DFT results

[r2SCAN+SOC] CaH4P2O8 (P-1), holes (remark: The holes are so heavy that they may hop rather than move in bands, which the calculation assumes): Seebeck coefficient S at T = 300 K and doping concentration 1e+18 cm⁻³ = 748 uV/K, Seebeck coefficient S at T = 300 K and doping concentration 1e+19 cm⁻³ = 550 uV/K, Seebeck coefficient S at T = 300 K and doping concentration 1e+20 cm⁻³ = 352 uV/K, Seebeck coefficient S at T = 300 K and doping concentration 1e+21 cm⁻³ = 159 uV/K